Simulation summary

Formula, Space group, Case, Method, Result
tetragonal CrGeRuO6, P42nm, -, r²SCAN+U, magnetization M 0.00 μ_B/atom
(1 1 0) cubic LiMgAg6 surface, Fm-3m, -, r2SCAN, specific surface energy 1.02 J/m2
rhombohedral Mg4Ti3TaN8, R-3m, "double counting: following, bands: r2scan, kelvin: 600, wavelength: 5000", "r²SCAN+DMFT at 600 K with no U on the anions, paramagnetic, from the conductivity under 0.5 eV", DMFT plasma frequency from the optical conductivity below 0.5 eV 2.87 eV
ZnGa2ON2, Cmc21, temperature: 300, r2SCAN, "κ_L along the highest-κ direction at 300 K (r2SCAN, BTE) 50.14 W/m·K; isotopically pure average lattice thermal conductivity at 300 K (r2SCAN, BTE) 49.51 W/m·K; four-phonon contribution to the total scattering rate of heat-carrying phonons at 300 K (BTE, r2SCAN) 6.3 %; cutoff MFP giving half of the total lattice thermal conductivity at 300 K by the BTE with the r2SCAN meta-GGA 316.3 nm; a-axis lattice thermal conductivity at 300 K (r2SCAN, phonon BTE) 43.64 W/m·K; lattice thermal conductivity along the b axis at 300 K (BTE, r2SCAN) 47.92 W/m·K"